Simulation summary

## Ti6GaAl [P-6m2]
DFT-r2SCAN results
smallest titanium–titanium separation d_min: 2.79 Å
closest Ti–Ga contact distance: 2.82 Å
closest Ti–Al contact distance: 2.83 Å

## VRaOF₄ [Fdd2]
r2SCAN+U results
average volume of radium atoms by Bader partitioning: 27.1 Å³
average volume of vanadium atoms by Bader partitioning: 7.1 Å³
average volume of oxygen atoms by Bader partitioning: 15.6 Å³
average volume of fluorine atoms by Bader partitioning: 13.9 Å³

## CoAgRbBr₅ [C2/c]
r2SCAN+U+rVV10 shifted to the HSE06 gap results
n∞: 3.03
high-frequency dielectric constant: 9.20
589 nm refractive index: 1.85
Δn (long-wavelength limit): 2.360
birefringence Δn at 589 nm: 1.006
absorption threshold for vertical transitions at α = 1 μm⁻¹: 0.87 eV

## Zn₁₆IrZr₂ [R3m]
DFT-r2SCAN results
CIE L*: 77
a* value: 3
b* coordinate in CIELAB colour space: 2
metric chroma C*ab: 3

## C14 Cr₂Ta
DFT-r2SCAN results
remark: metallic, and in good metals electrons carry most of the heat
Pugh's ratio B/G: 2.96
speed of longitudinal sound waves: 5.72 km s⁻¹
sound velocity vT (shear mode): 2.76 km s⁻¹
average speed of sound: 3.10 km s⁻¹
Debye characteristic temperature: 386 K
glass limit of κ_lat: 1.1 W m-1 K-1

## YRh4Al8 [I4/mmm]
DFT-r2SCAN results
Bader partial charge averaged over Y sites: 1.65 e
Bader partial charge averaged over Rh sites: -2.98 e
Bader partial charge averaged over Al sites: 1.28 e

## Ir₃RhK₄S₈ [R3̄m]
DFT-r2SCAN results
CBM effective mass: 0.57 m₀

## MnRbIBr₂ [P2₁/m]
r2SCAN+U+rVV10 results
CBM effective mass: 1.50 m₀

## Cu₂IrMg₃ [P3̄m1]
DFT-r2SCAN results
bare intraband plasma frequency ħω_p: 5.52 eV
lowest bare plasma energy over all polarisations: 5.09 eV
lowest plasmon energy: 14.53 eV
localized surface plasmon resonance quality factor −ε1/ε2 at 633 nm: 0.95
solar absorptivity of the opaque material: 25 %
visible transmittance T_vis at a film thickness of 10 nm: 28 %

## BaAg2BSe4 [I-42m]
DFT-r2SCAN results
ρλ along the worst axis: 33.4 ×10⁻¹⁶ Ω m²

## Sc₄SiAsSe₂ [P2/m]
DFT-r2SCAN results
CIE L*: 69
a* value: 1
b* coordinate in CIELAB colour space: 6
metric chroma C*ab: 6

## La4InTe2Se [P2/m]
r2SCAN+rVV10 results
calculated band gap: 0.00 eV

## CeKP₄O₁₂ [P2₁]
r2SCAN+U results
closest P–O contact distance: 1.49 Å
closest Ce–O contact distance: 2.40 Å
closest K–O contact distance: 2.80 Å

## PbNi₃P₄O₁₄ [P2₁/c]
r2SCAN+U results
Pb-site Vzz: -8.56 ×10²¹ V/m²
electric field gradient asymmetry η at the lead nucleus: 0.58

## NiZr₃ [P4/mmm]
DFT-r2SCAN results
compression modulus: 114 GPa

## GaRuFeNb [F4̄3m]
DFT-r2SCAN results
second-order elastic constant C11: 343 GPa
second-order elastic constant C12: 132 GPa
second-order elastic constant C44: 126 GPa

## HfRuGa [P-62m]
DFT-r2SCAN results
ε1 at 633 nm: 9.7
ε2 at 633 nm: 25

## AuAg₃Ba [I4mm]
DFT-r2SCAN results
interband part of Im ε(ω) at a photon energy of 3 eV: 5.3
interband part of Im ε(ω) at a photon energy of 5 eV: 5.1

## Pa₃MnBa₄O₁₂ [Im3̄m]
DFT-r2SCAN results
interband part of Im ε(ω) at a photon energy of 3 eV: 0.33
interband part of Im ε(ω) at a photon energy of 5 eV: 1.2

## C₁₂H₁₂F₆N₄Si [P1̄]
r2SCAN+rVV10 results
me* (13° from [100]): 1.1 m₀
me* at 16° from the (010) plane normal: 5.7 m₀
electron effective mass at 6° from the normal to the ab plane: 14 m₀

## VSBr [P2₁/m]
r2SCAN+rVV10 results
me* (2° from [100]): 2.8 m₀
electron effective mass along the b axis: 2.8 m₀
electron effective mass at 2° from the normal to the ab plane: 41 m₀

## C₅H₆CoO₄ [P2/c]
r2SCAN+rVV10 results
average spin moment per Co atom including induced moments: 3 Bohr magnetons

## Ta₄ScS₈ [P6₃/mmc]
DFT-r2SCAN results
Fermi-level density of states g(EF) in the presence of SOC: 0.33 per eV per atom
atomisation energy per atom including spin-orbit effects: 5.90 eV/atom

## La2Ni7Al12 [P-6]
DFT-r2SCAN results
second-order elastic constant C11: 173 GPa
second-order elastic constant C12: 99.9 GPa
second-order elastic constant C13: 73.8 GPa
second-order elastic constant C33: 232 GPa
second-order elastic constant C44: 66.2 GPa